Al$_2$GaInO$_6$(100) surface [No. 15]
functional: r2SCAN meta-GGA
ionization energy: 7.61 eV

H$_2$Si$_2$C$_2$O(0001) surface [No. 164]
functional: r²SCAN+rVV10
ionization energy: 4.39 eV